Computed values

- SrP in P6̄2m: hybrid DFT (HSE06) theoretical bandgap 1.15 eV
- ScIn3S6 in R3: r2SCANh theoretical bandgap 2.49 eV
- GdCo₂B₆ in Immm: DFT (r2SCAN) theoretical bandgap 0.00 eV
- hematite (Fe₂O₃): DFT (r2SCAN) theoretical bandgap 1.52 eV [lab value: band gap = 2.2 eV (hematite)]
- CaHoNi₂As₂ in P6₃/mmc: DFT (r2SCAN) (remark: 4f levels left out) theoretical bandgap 0.00 eV
- BaZn₂F₆ in P3̄1m: hybrid DFT (HSE06) theoretical bandgap 7.12 eV
- Ti₃MoB₄ in Amm2: DFT (r2SCAN) theoretical bandgap 0.00 eV
- Ga₂AlAsSe₃ in Cm: hybrid DFT (HSE06) theoretical bandgap 1.38 eV